Formula, Symmetry, System, Method, Remark, Result
monoclinic gallium niobate, "C2/m, monoclinic", "+1.5% (001) biaxial strain, out-of-plane dimension fixed", r2SCAN, -, lowest optical phonon at the zone centre (negative if imaginary) 102.7 cm⁻¹; mean electronic relative permittivity 4.245; long-wavelength refractive index (mean over directions) 2.060
In3Al2GaSb6, P31m, -0.75% biaxial strain in the (0001) plane, SevenNet-0 (machine-learned potential), without LO-TO splitting, highest zone-center phonon 275 cm⁻¹
monoclinic Al2Au2SSe3, "C2, monoclinic", -, PBEsol, -, lowest optical phonon at the zone centre (negative if imaginary) 35.61 cm⁻¹; mean electronic relative permittivity 8.635; long-wavelength refractive index (mean over directions) 2.939
PbCl2, P21/m, +0.5% biaxial strain in the (100) plane, SevenNet-l3i5 (machine-learned potential), -, "energy relative to the unstrained cell 0.142 meV/atom; mean in-plane stress, positive in tension 0.147 GPa"